Simulation summary

## diamond-cubic germanium, O–S complex (O_i–S_Ge), at the measured lattice, charge +1, spin 1/2, about C1 symmetry, nucleus: Ge with 4 Ge at 2.44 to 2.45 Å, 3.94 Å from the atom with the most spin
r2SCAN on HSE06 geometries results
remark: the isotropic part lacks core polarization
a_iso(⁷³Ge): -20.6 MHz
anisotropic ⁷³Ge hyperfine coupling constant b (A∥ = a + 2b): -1.34 MHz